First-principles data

Q: What does OFR2 give for Cu1 Ni2 Zr1 (space group P4/mmm)?
A: The calculated energy gap is 0.00 eV.

Task: estimate the non-SCC DFTB (tight binding) result for α-quartz SiO2 (space group P3221) (-1% biaxial strain in the (0001) plane).
Answer: elastic strain energy 0.601 meV per atom and half-trace of the in-plane stress tensor (compression negative) -0.798 GPa

Task: estimate the r²SCAN+rVV10 result for Ba1 Ga3 Mg1 (space group I-4m2).
Answer: mean atomic volume 23.3 A^3/atom

Task: estimate the DFT (PBEsol) result for wolframite-type gallium orthotantalate (space group P2/c) (-1.2% biaxial strain in the (001) plane) (remark: without LO-TO splitting).
Answer: highest optical phonon frequency at Γ 837 cm-1

Q: What does r2SCAN meta-GGA give for Hf1 O3 Zr2 (space group P-62c)?
A: The mean atomic volume is 12.7 A^3/atom.

Q: What does DFT (PBEsol) give for In3GaAs3Sb (space group Pmm2) (on the lattice of In3GaP3Sb) (remark: without LO-TO splitting)?
A: The highest optical phonon frequency at Γ is 265 cm-1.

Q: What does HSE06 hybrid DFT give for Ba2 O9 Sn2 Sr1 Ti1 (space group P-3m1)?
A: The hole eff. mass (directional harmonic avg.) is 1.068 m0, the Voigt–Reuss–Hill shear modulus is 105.9 GPa, the Hill-averaged Young's modulus is 263.2 GPa, the single-crystal elastic constant C11 is 314.6 GPa, the single-crystal elastic constant C12 is 100.7 GPa and the single-crystal elastic constant C13 is 97.86 GPa.

Q: What does HSE06 hybrid DFT give for ordered HgS0.75Te0.125Se0.125 (space group Pm)?
A: The calculated lowest direct bandgap is 0.253 eV.

Task: estimate the SOGGA result for yttrium disilicide (YSi2) (space group P6/mmm) (-0.8% uniaxial strain along [0001]).
Answer: lowest optical-branch frequency at the BZ center (negative for an imaginary mode) 155.1 cm-1

Q: What does HISS give for TaNi2Ga (space group P4/mmm) (on the lattice of VNi2Ga)?
A: The calculated energy gap is 0.00 eV.

Q: What does MACE-MPA-0 (machine-learned potential) give for Cu5 Fe1 Pt2 (space group I4/mmm) (remark: not the ground state)?
A: The K0 is 160 GPa.

Q: What does DFT-LDA give for As3 B1 Ga3 N1 (space group Amm2)?
A: The calculated energy gap is 0.00 eV.

Task: estimate the RPA@r²SCAN result for Pd1 Si2 (space group Fm-3m).
Answer: formation enthalpy -0.10 eV atom⁻¹

Task: estimate the r²SCAN+SOC result for A15 V3Au (space group Pm-3n) (+2.4% biaxial strain in the (001) plane, other dimensions held).
Answer: elastic strain energy 24.05 meV per atom and half-trace of the in-plane stress tensor (compression negative) 10.67 GPa

Task: estimate the r2SCAN meta-GGA result for Cd1 Sb2 Sn1 (space group I-42d) (+2.4% biaxial strain in the (100) plane, other dimensions held).
Answer: lowest optical-branch frequency at the BZ center (negative for an imaginary mode) 38.93 cm-1

Q: What does HSE06 hybrid DFT give for ordered ZrZnAl1.5In0.5 (space group Fmmm)?
A: The calculated energy gap is 0.00 eV.

Task: estimate the AM05 result for TiWGeSi3 (space group C2).
Answer: density of states N(E) averaged over approximately EF ± 0.2 eV 0.350 states/eV per atom

Task: estimate the DFT (PBEsol) result for Al2 Bi1 La1 O6 (space group Imm2) (+3% uniaxial strain along [100]) (remark: without LO-TO splitting).
Answer: highest optical phonon frequency at Γ 717 cm-1

Q: What does MACE-MPA-0 (machine-learned potential) give for Al2 Ba1 O9 Sr2 Zr1 (space group P-3m1)?
A: The formation enthalpy is -2.93 eV atom⁻¹.

Q: What does HSE03 give for Hf3 Si2 (space group P4/mbm)?
A: The calculated energy gap is 0.00 eV.

Task: estimate the HSE06 hybrid DFT result for Ge1 O3 Ti1 (space group R-3) (remark: doubtful: it relaxed to a cell whose proportions differ from the given one's by over 8%).
Answer: mean atomic volume 15.7 A^3/atom

Q: What does r2SCAN meta-GGA give for Au7 Fe1 (space group Fm-3m) (remark: not the ground state)?
A: The density of states N(E) averaged over approximately EF ± 0.2 eV is 0.858 states/eV per atom, the spin polarisation of the electronic states near the Fermi level is -66.50 % and the largest local magnetic moment (spin contribution) is 3.343 μB.

Task: estimate the BEEF-vdW result for Cl6 Cs1 Mg1 Rh1 (space group P312).
Answer: K0 18 GPa

Task: estimate the r2SCAN meta-GGA result for Tl2ThSnS4 (space group P2/m).
Answer: lowest optical-branch frequency at the BZ center (negative for an imaginary mode) 23.93 cm-1, average high-frequency dielectric constant 8.533 and zero-frequency electronic refractive index (directional average) 2.921